Simulation summary

SrCuF$_{4}$ (space group I4/mcm)
functional: r2SCAN+U (on a learned potential's structures, which DFT didn't relax again where its forces were small, with any size correction from that potential's own relaxations)
3D percolation barrier for vacancy-mediated F migration: 0.837 eV